| crystal | space group | case | measured | theory | remark | result |
|---|---|---|---|---|---|---|
| ClEuH | P4/nmm, no. 129 | - | - | PBEsol+SOC | - | largest local magnetic moment (spin contribution) 6.599 Bohr magnetons; maximum absolute site-resolved orbital moment m_orb 0.131 Bohr magnetons |
| Al2Ga3InN6 | C222, no. 21 | biaxially strained by -1% in the (001) plane | - | LDA | - | volume 11.4 Å³/atom |
| MnPtRhTa | Pmmm, no. 47 | ferromagnetic alignment | - | PBEsol+SOC | - | largest local magnetic moment (spin contribution) 2.327 Bohr magnetons; maximum absolute site-resolved orbital moment m_orb 0.034 Bohr magnetons |
| SrZn6 | P4/mmm, no. 123 | - | - | rMS-RPBEl | - | calculated band gap Eg 0.00 eV |
| ZrNbCN | Pmma | - | - | LAK | - | volume 12.1 Å³/atom |
| Ag3Sc | P4/nmm, no. 129 | - | - | r²SCAN | - | volume 18.9 Å³/atom |
| Au7Ge | Fm-3m, no. 225 | - | - | HSE | - | volume 17.7 Å³/atom |
| MgZnSSe | P2/m | at 3 GPa | - | HSE | - | volume 17.7 Å³/atom |
| ordered ZrS0.2Se1.8 | P3m1, no. 156 | P = 3 GPa | - | HSE06+D3 | - | volume 23.4 Å³/atom |
| AgRh7 | Fm-3m, no. 225 | - | - | MS-PBEl | - | enthalpy of formation 0.16 eV/atom |
| Mn2NbNi4Ta | P4/mmm, no. 123 | +0.5% [001] uniaxial strain | - | GGA-PBEsol | - | total magnetic moment per atom 0.57 μB/atom |
| Ga3Mn2 | P4/m, no. 83 | ferromagnetic | - | AM05 | - | total magnetic moment per atom 0.99 μB/atom |
| InPbTe2 | P4/mmm | - | - | SCAN | - | density of electronic states g(E) within roughly 0.2 eV on either side of the Fermi level 0.392 states/eV per atom |
| AuPt4Ti5 | P4/mmm, no. 123 | - | - | LDA | - | density of electronic states g(E) within roughly 0.2 eV on either side of the Fermi level 1.141 states/eV per atom |
| AgNiSn | F-43m, no. 216 | - | - | PET-OMat-S (machine-learned potential) | - | enthalpy of formation -0.02 eV/atom |
| C3N6Y2 | R-3c, no. 167 | under biaxial strain of +3.6% in the (0001) plane, other dimensions fixed | - | GGA-PBEsol | - | ΔE vs. the undeformed cell 15.99 meV/atom; average of the two in-plane principal stresses (tension taken as positive) 4.432 GPa |
| InPtSi | P4/nmm, no. 129 | +0.75% [110] uniaxial strain | - | GGA-PBEsol | - | volume 18.5 Å³/atom |
| ordered GeS0.5Se0.5 | P4/mmm, no. 123 | - | - | LDA | - | enthalpy of formation -0.26 eV/atom |
| In2S4Sc | Imma, no. 74 | - | - | TM | - | density of electronic states g(E) within roughly 0.4 eV on either side of the Fermi level 0.407 states/eV per atom |
| C2Br3N | P21/c | at 1.5 GPa | - | HSE06+D3(BJ) | - | calculated minimum direct band gap 4.155 eV |
| Cu2SSc2Se2Te | P1, no. 1 | - | - | HSE | - | calculated minimum direct band gap 1.325 eV |
| Sb2Zn3 | C2/m, no. 12 | biaxially strained by -1.2% in the (010) plane | - | r²SCAN | - | longest center-to-vertex distance in the Sb coordination polyhedron 3.337 Å; strain along the (010) plane normal 0.679 % |
| Br5Cs2HfI | I4mm, no. 107 | - | - | rev-vdW-DF2 | - | enthalpy of formation -1.90 eV/atom |
| BGa3N2P2 | P3m1, no. 156 | cell parameters taken from Al3BN2P2 | - | r²SCAN | - | average nearest-neighbour interatomic distance 1.902 Å; average distance from the Ga site to its first coordination shell 1.987 Å |
| B4C2CoIr3La2 | P42/nnm, no. 134 | - | - | MACE-MPA-0 (machine-learned potential) | - | bulk modulus 177 GPa |
| InPd6Te | P4/mmm | +2% uniaxial strain along [110] | - | SevenNet-l3i5 (machine-learned potential) | - | volume 16.9 Å³/atom |
| ordered Mo0.75W0.25Se2 | Pm, no. 6 | - | - | HSE06+D3 | - | energy relative to the ordered R3m structure 0.717 meV/atom |
| PdPt4 | C2/m, no. 12 | P = 12 GPa | - | HSE | - | density of electronic states g(E) within roughly 0.2 eV on either side of the Fermi level 1.206 states/eV per atom |
| Ba2S2Se2Sn | P21/m, no. 11 | - | - | r²SCAN | - | enthalpy of formation -1.63 eV/atom |
| chalcopyrite AgAlSe2 | I-42d, no. 122 | -1.6% [110] uniaxial strain | unstrained AgAlSe2 (chalcopyrite, I-42d): band gap 2.55 eV | r²SCAN0 | - | calculated minimum direct band gap 3.295 eV; median of the energy distribution of optical transitions 7.599 eV |
| YAuSnS3 | Cmcm | -0.75% biaxial strain in the (001) plane | - | r²SCAN | doubtful | conduction-band effective mass 0.37 m_0 |
| pyrite-type O2Sn | - | [110]–[001] shear strain: +1.12% | - | GGA-PBEsol | - | ΔE vs. the undeformed cell 0.490 meV/atom; shear stress 1.228 GPa |